First-principles data

RuO4 adsorbed on a full inhibitor layer of CF3COOH (bound by CF3COOH → C2O2F3* + ½ H2; 6.3 per nm²), less one molecule per cell, on bare Ru(0001) slab (1.57 nm² cell) was studied in rev-vdW-DF2//r2SCAN+rVV10 (remark: not checked against measurements; it binds more strongly between the inhibitors), where its molecular adsorption energy (negative if bound) equals -0.18 eV.

Within r2SCAN+rVV10, MoCl5 adsorbed on a full inhibitor layer of trimethoxy(propyl)silane (bound by Si(nPr)(OMe)3 + H* → SiC5H13O2* + CH4O; 2.8 per nm²) on amorphous SiO2 with 4.1 OH per nm² (1.45 nm² cell) (remark: not checked against measurements; one patch of a glass that a learned potential made; the slab has a lower form) is found to have a molecular adsorption energy (negative if bound) of -0.54 eV.

Within HSE06-D3(BJ)//r2SCAN+rVV10, tetrakis(dimethylamido)molybdenum adsorbed on amorphous Si₃N₄ with 4.3×10¹⁴ cm⁻² NH₂ and 4.3×10¹⁴ cm⁻² NH (1.16 nm² cell) (remark: not checked against measurements; one patch of a glass that a learned potential made; the reference surface relaxed to a lower form; the slab has a lower form) is found to have a molecular adsorption energy (negative if bound) of -0.99 eV.

Methoxo(methyl)bis(methylcyclopentadienyl)hafnium adsorbed on a full inhibitor layer of bis(dimethylamino)dimethylsilane (bound by SiMe2(NMe2)2 → SiC4H12N* + C2H6N*; 1.3 per nm²), less one molecule per cell, on bare W(110) slab (1.48 nm² cell) was studied in r2SCAN+rVV10 (remark: not checked against measurements), where its molecular adsorption energy (negative if bound) equals -1.98 eV.

Within rev-vdW-DF2//r2SCAN+rVV10, tetrakis(dimethylamido)hafnium adsorbed on a full inhibitor layer of aniline (bound by aniline + OH* → C6H6N* + H2O; 4.2 per nm²) on amorphous HfO2 with 6.7 OH per nm² (1.19 nm² cell) (remark: not checked against measurements; one patch of a glass that a learned potential made) is found to have a molecular adsorption energy (negative if bound) of -0.63 eV.

Tricarbonyl(trimethylenemethane)ruthenium adsorbed on a full inhibitor layer of acetylacetone (enol) (bound by Hacac + OH* → C5H7O2* + H2O; 3.6 per nm²), less one molecule per cell, on amorphous Al₂O₃ with 7.2×10¹⁴ OH/cm² (1.11 nm² cell) was studied in r2SCAN+rVV10 (remark: not checked against measurements; one patch of a glass that a learned potential made; the slab has a lower form), where its molecular adsorption energy (negative if bound) equals -0.46 eV.